When LaAg$_2$Ca [Fm$\bar{3}$m, cubic] (lattice fixed to that of CaMg$_2$La) is calculated with BLYP, the density of states within about 0.2 eV of the Fermi level is 0.993 states/eV per atom and the mean Fermi velocity is 3.499 10⁵ m/s.
When Al$_3$Rh$_2$Mn [P4/mmm, tetragonal] (biaxially strained by +0.75% in the (001) plane) is calculated with revTPSS, the density of states within about 0.2 eV of the Fermi level is 0.331 states/eV per atom, the spin polarisation near the Fermi level is 10.44 % and the largest spin moment on one atom is 2.448 μB.
When Hf$_2$S$_2$SeTe [P3m1, trigonal] is calculated with vdW-DF3-opt1, the density of states within about 0.2 eV of the Fermi level is 0.241 states/eV per atom.
When CoV2S6 [C2/m] is calculated with DFT (LDA), the density of states within about 0.2 eV of the Fermi level is 0.594 states/eV per atom, the spin polarisation near the Fermi level is 21.82 % and the largest spin moment on one atom is 0.240 μB.
We ran LDA+SOC on WPd2Ag [P4/mmm] (+0.75% biaxial strain in the (001) plane) and found that its density of states within about 0.2 eV of the Fermi level is 0.479 states/eV per atom and its mean Fermi velocity is 5.281 10⁵ m/s.
We ran DFT (LDA) on Ga$_3$Ir$_4$Si [P4/mmm, tetragonal] and found that its density of states within about 0.2 eV of the Fermi level is 0.301 states/eV per atom.
When Sn$_3$CuSr$_2$ [Cm, monoclinic] is calculated with DFT-r2SCAN, the density of states within about 0.2 eV of the Fermi level is 0.426 states/eV per atom, the Drude plasma energy (mean over directions) is 2.808 eV and the resistivity times mean free path, ρλ (mean over directions) is 28.94 10⁻¹⁶ Ω m².
We ran DFT (LDA) on SnScMg$_2$ [P4/mmm, tetragonal] (at p = 6 GPa) and found that its density of states within about 0.2 eV of the Fermi level is 0.351 states/eV per atom and its mean Fermi velocity is 6.494 10⁵ m/s.
When GaW [Cmcm, orthorhombic] is calculated with DFT-PBEsol, the density of states within about 0.2 eV of the Fermi level is 0.638 states/eV per atom and the mean Fermi velocity is 4.792 10⁵ m/s.
We ran DFT-PBEsol on Ti$_2$CN [I4$_1$/amd, tetragonal] and found that its density of states within about 0.2 eV of the Fermi level is 0.307 states/eV per atom.
We ran DFT-HSE06 on VNb$_3$Ta$_2$C$_3$ [P3m1, trigonal] and found that its density of states within about 0.2 eV of the Fermi level is 0.235 states/eV per atom.
When SnZnPb$_2$Te$_4$ [R$\bar{3}$m, rhombohedral] (lattice fixed to that of Pb$_2$CdSnTe$_4$) is calculated with DFT-r2SCAN, the density of states within about 0.2 eV of the Fermi level is 0.026 states/eV per atom.
We ran DFT-PBEsol on Hf$_4$N [Pm$\bar{3}$m, cubic] and found that its density of states within about 0.2 eV of the Fermi level is 0.850 states/eV per atom, its Drude plasma energy (mean over directions) is 4.435 eV and its resistivity times mean free path, ρλ (mean over directions) is 10.36 10⁻¹⁶ Ω m².
We ran HISS on VNb$_2$Zr$_2$N$_5$ [P3m1, trigonal] and found that its density of states within about 0.2 eV of the Fermi level is 0.286 states/eV per atom.
When AlCo$_2$Fe$_2$ [R$\bar{3}$m, rhombohedral] is calculated with DFT (LDA), the density of states within about 0.2 eV of the Fermi level is 0.625 states/eV per atom, the spin polarisation near the Fermi level is -26.28 % and the largest spin moment on one atom is 2.405 μB.
When PtNiSi [P3m1] (+1.2% uniaxial strain along [1-100]) is calculated with DFT-r2SCAN, the density of states within about 0.2 eV of the Fermi level is 0.372 states/eV per atom, the Drude plasma energy (mean over directions) is 5.359 eV, the resistivity times mean free path, ρλ (mean over directions) is 11.59 10⁻¹⁶ Ω m², the energy relative to the unstrained cell is 1.118 meV/atom and the uniaxial stress, positive in tension is 2.243 GPa.
We ran HSEsol on PtAu$_5$ [P4/mmm, tetragonal] and found that its density of states within about 0.2 eV of the Fermi level is 0.267 states/eV per atom.
When rock-salt zinc telluride [Fm$\bar{3}$m, cubic] is calculated with TM, the density of states within about 0.2 eV of the Fermi level is 0.474 states/eV per atom.
We ran DFT-r2SCAN on NiRhP [P4/nmm, tetragonal] and found that its density of states within about 0.2 eV of the Fermi level is 0.123 states/eV per atom, its Drude plasma energy (mean over directions) is 3.187 eV, its Drude plasma energy (in the basal plane) is 3.242 eV, its Drude plasma energy (along c) is 3.073 eV, its resistivity times mean free path, ρλ (mean over directions) is 31.43 10⁻¹⁶ Ω m² and its resistivity times mean free path, ρλ (in the basal plane) is 29.90 10⁻¹⁶ Ω m².
When RuCa$_2$N$_2$ [I4/mmm, tetragonal] is calculated with DFT-HSE06, the density of states within about 0.2 eV of the Fermi level is 0.131 states/eV per atom.
When In3NPAs [P3m1] (at 1 GPa) is calculated with rev-vdW-DF2, the density of states within about 0.2 eV of the Fermi level is 0.118 states/eV per atom.
When Zr3N2 [R-3m] (at 4.5 GPa) is calculated with DFT-r2SCAN (remark: doubtful: the average over energy may be far from the value at the Fermi level itself, and can even change the other way), the density of states within about 0.2 eV of the Fermi level is 0.425 states/eV per atom.
When CuCd$_5$ [P4/mmm, tetragonal] (lattice fixed to that of Au$_5$Cu) is calculated with DFT-r2SCAN, the density of states within about 0.2 eV of the Fermi level is 0.291 states/eV per atom.
When IrRh$_3$ [Pm$\bar{3}$m, cubic] (-3% [001] uniaxial strain) is calculated with LDA+SOC, the density of states within about 0.2 eV of the Fermi level is 1.240 states/eV per atom and the mean Fermi velocity is 4.855 10⁵ m/s.